First-principles data

According to r²SCAN+SOC, ordered Mo0.25W0.75Te2 [Pm, #6] has a theoretical energy gap of 0.0 eV. According to DFT-r2SCAN, Ba2CaLaTe4 [P2/m] has an a-axis lattice constant of 8.200 Å, a unit cell dimension b of 4.728 Å, a lattice constant c of 8.324 Å, a theoretical density of 5.254 g/cc, a nearest-neighbor distance averaged over all atoms of 3.306 Å and a conventional unit-cell parameter β of 109.2 deg. According to DFT-HSE06, a (100)-oriented GaAl2PSb2 surface [Imm2, #44] (thickness t = 10.5 Å) has a surface energy per unit area of 0.6 J m-2. According to PET-MAD-S 1.6 (machine-learned potential), WTa2Nb4 [C2/m] has a formation enthalpy of 0.0 eV/atom. According to DFT-r2SCAN, F incorporated on the O sublattice (F_O) (next to 1 Cd and 3 Zn) in ordered Mg0.5Cd0.25Zn0.25O [P3m1, #156] (substitution level 1/16) has a ΔE_sub of -0.1 eV. At the DFT-PBEsol level, a (101)-oriented Fe2Co4CGe2 surface [I4/mmm, #139] (thickness t = 4.1 Å) shows a surface energy per unit area of 2.0 J m-2. According to r²SCAN+rVV10, a (110)-oriented K2NiO2 surface [I4/mmm, #139] (thickness t = 11.1 Å) has a net magnetic moment μ of 0.4 μ_B/atom. At the DFT-r2SCAN level, Al substituting for Ga in Zr2PdGa [P4/mmm] (25% Al) shows an average DOS within approximately ±0.4 eV of the Fermi level of 0.733 states/eV per atom. According to BEEF-vdW, a (110)-oriented Y5PtTe4 surface [I4/mmm, #139] (thickness t = 8.9 Å) has an electron work function of 3.4 eV. According to DFT (LDA), TaV3Ir2Co4 [Amm2] (remark: doubtful: it includes the strain energy of another functional's geometry) has a ΔH_mix relative to Ta2IrCo2 (P4/mbm) and V2IrCo2 (P4/mbm) of 21.09 meV per atom. At the DFT-r2SCAN level, neutral interstitial Cu (Cu_i) in RbCu2Br3 [Cmcm, #63] (supercell of 24 atoms) shows a net μ_spin per cell of 0.994 μB and a largest local magnetic moment (spin contribution) of 0.194 μB. At the HISS level, a (100)-oriented Rb3AuSn4 surface [Pmmn, #59] (thickness t = 10.6 Å) shows an electron affinity χ of 2.8 eV. At the DFT-PBEsol level, Nb incorporated on the Hf sublattice (Nb_Hf) in HfZr2MoN4 [P3m1, #156] (substitution level 1/4) shows a ΔE_sub of 0.8 eV. According to DFT (LDA), a (10-10)-oriented YAlSi surface [P-62m, #189] (thickness t = 12.1 Å) has an average DOS within approximately ±0.2 eV of the Fermi level of 0.643 states/eV per atom. At the r²SCAN+rVV10+SOC level, Cs2Zn2STe2 [C2/m, #12] (remark: doubtful: it includes the strain energy of another functional's geometry) shows a formation enthalpy of -1.0 eV/atom. At the DFT-r2SCAN level, As incorporated on the Sb sublattice (As_Sb) in La2Au4Ga3Sb [P-4m2, #115] (substitution level 1/4) shows an a-axis lattice constant of 4.474 Å, a lattice constant c of 10.86 Å, a mean distance between the dopant and its 4 nearest neighbours of 2.665 Å and an atomic volume change ΔΩ/Ω0 of -0.835 %.